Simulation summary

rhombohedral Li2Si (R-3m) by DFT (r2SCAN) -> DOS within ~0.4 eV of EF 0.175 states/eV per atom